crystal	symmetry	system	theory	least direct gap by G0W0 from r2SCAN [eV]	excess of the least direct gap over the band gap by G0W0 from r2SCAN [eV]
Li5Sc2TaO8	C2	-	G₀W₀@r2SCAN	6.27	0.19
YInS2	R-3m, No. 166	start: r²SCAN	G₀W₀@r2SCAN	3.22	1.29
Hg2CdCl2F4	P-3m1, No. 164	-	G₀W₀@r2SCAN	3.78	0.00
SrCaZr2O6	Pmn2_1, No. 31	-	G₀W₀@r2SCAN	6.20	0.07
Ta2H7SiAs3O18	P1	start: r²SCAN	G₀W₀@r2SCAN	6.65	0.00
CsCdSb	P6_3/mmc, No. 194	start: r²SCAN	G₀W₀@r2SCAN	0.57	0.00
RbAuP	Cmce, No. 64	start: r²SCAN	G₀W₀@r2SCAN	2.01	0.43
trilithium niobate (Li3NbO4)	Pmn2_1, No. 31	-	G₀W₀@r2SCAN	8.43	0.21
NbNS	Pmmn, No. 59	start: r²SCAN	G₀W₀@r2SCAN	1.03	0.00
CaBe2Sb2	P-3m1, No. 164	-	G₀W₀@r2SCAN	2.02	0.92
lithium hexachloroniobate (LiNbCl6)	R-3, No. 148	start: r²SCAN	G₀W₀@r2SCAN	4.12	0.10
CsBrF	I4/mmm	-	G₀W₀@r2SCAN	5.61	0.07
SrVO3F	Pnma	start: r²SCAN	G₀W₀@r2SCAN	5.29	0.02
Na5Li4Ta3S12	I-42m, No. 121	start: r²SCAN	G₀W₀@r2SCAN	4.81	0.30
ScAl3O3N2	P6_3mc, No. 186	-	G₀W₀@r2SCAN	6.73	0.41
Sr3LaSbTe3	P4/mmm	start: r²SCAN	G₀W₀@r2SCAN	0.61	0.00